DFT results

| formula | system | theory | remark | segregation energy from a substitutional site in bulk NiSi (negative if bound) [eV] |
|---|---|---|---|---|
| Ti substituting for Si at the (101) twin boundary in MnP-type NiSi | substituting on the most compressed Si site, one solute atom per 1.01 nm² | r2SCAN | not checked against measurements | -0.25 |